Calculated properties

According to OFR2, K2RuOsO2Cl8 in P-1, triclinic has a calculated bandgap of 0.00 eV.